Simulation summary

optB88-vdW//r²SCAN+rVV10 gives the reaction O-[C3H9Si]* + Y(MeCp)3 → O-Y(MeCp)2* + [C3H9Si]MeCp (Y(MeCp)3 = tris(methylcyclopentadienyl)yttrium) at a full inhibitor layer of (dimethylamino)trimethylsilane (bound by SiMe3(NMe2) + H* → SiC3H9* + C2H7N; 2.8 per nm²), less one molecule per cell, on amorphous SiO2 film surface with an areal OH density of 4.1/nm² (1.45 nm² cell) (remark: not checked against measurements; a higher saddle may lie on the way; from a constrained structure, not a true saddle; one patch of a glass that a learned potential made; the slab has a lower form) a TS energy relative to separated reactants of 2.14 eV and an Ea from the adsorbed state of 3.41 eV.
rev-vdW-DF2//r²SCAN+rVV10 gives the reaction [CH3O]* + Mo(cht)(CO)3 → [CH3O]Mo(cht)(CO)2* + CO (Mo(cht)(CO)3 = tricarbonyl(cycloheptatriene)molybdenum) at a full inhibitor layer of trimethoxy(propyl)silane (bound by Si(nPr)(OMe)3 → SiC5H13O2* + CH3O*; 1.7 per nm²), less one molecule per cell, on clean (100)-oriented TiN surface (1.78 nm² cell) (remark: not checked against measurements; a spectator ligand has slipped on or left its metal; an unconfirmed saddle) a TS energy relative to separated reactants of -0.23 eV and an Ea from the adsorbed state of 1.16 eV.
r²SCAN+rVV10 predicts that the reaction Ru(acac)3 → C15H20O6Ru* + H* (by C-H scission; Ru(acac)3 = tris(acetylacetonato)ruthenium) at a full inhibitor layer of bis(dimethylamino)dimethylsilane (bound by SiMe2(NMe2)2 → SiC6H17N2* + ½ H2; 1.9 per nm²) on bare ruthenium(0001) (1.57 nm² cell) (remark: not checked against measurements) has a TS energy relative to separated reactants of -0.23 eV, an Ea from the adsorbed state of 0.85 eV, a change in transition-state energy on inhibition, inhibited minus uninhibited, most favourable site on each surface of 3.39 eV and an E(adsorbed products) − E(separated reactants) of -1.11 eV.
optB88-vdW//r²SCAN+rVV10 gives the reaction C4H11O3Si* + H2 → Si(nBu)(OH)3 + H* at a full inhibitor layer of butyltrihydroxysilane (bound by Si(nBu)(OH)3 → SiC4H11O3* + ½ H2; 5.4 per nm²) on bare Cu(111) (1.48 nm² cell) (remark: r2SCAN+rVV10 missed its lab check on layers' densities and losses; the reference surface relaxed to a lower form; the saddle may be that of another motion; the top comes before the co-reactant splits) a TS energy relative to separated reactants of 1.24 eV and a max ΔE‡ from a minimum on the path of 1.10 eV.
rev-vdW-DF2//r²SCAN+rVV10 gives the reaction O-H* + Hf(NMe2)4 → O-Hf(NMe2)3* + HNMe2 (Hf(NMe2)4 = tetrakis(dimethylamido)hafnium) at a full inhibitor layer of hexanethiol (bound by HexSH + OH* → C6H13S* + H2O; 4.2 per nm²), less one molecule per cell, on amorphous HfO2 film surface with an areal OH density of 6.7/nm² (1.19 nm² cell) (remark: not checked against measurements; one patch of a glass that a learned potential made; the top may be a constrained point on the way into the layer) a TS energy relative to separated reactants of 0.82 eV and a change in transition-state energy on inhibition, inhibited minus uninhibited, most favourable site on each surface of 2.49 eV.
optB88-vdW//r²SCAN+rVV10 gives the reaction [C6H6N]* + MoO2Cl2 → Cl* + [C6H6N]MoO2Cl at a full inhibitor layer of aniline (bound by aniline → C6H6N* + ½ H2; 3.5 per nm²) on (2×1) oxygen-covered W(110) surface (½ ML in threefold sites) (1.70 nm² cell) (remark: not checked against measurements; an unconfirmed saddle) a TS energy relative to separated reactants of 1.19 eV and an Ea from the adsorbed state of 1.65 eV.